Simulation summary

Q: What does r2SCAN+rVV10 give for the band of the O-H stretch of hydrogen-bonded OH bonded to Si (one mode per cell) at the reacting site before the step O-Ru(C5H5)* + H2O + H2O → O-Ru(OH)* + CpH + H2O (earlier: RuCp2 binds at O-H and loses Cp as CpH) on hydroxylated (101) face of α-cristobalite SiO2 with 4.9 OH nm⁻² present as single silanols (supercell cross-section 1.6 nm²) (remark: not checked against measurements)?
A: The integrated IR absorption intensity per cell, polarised along the surface normal is 19 km/mol.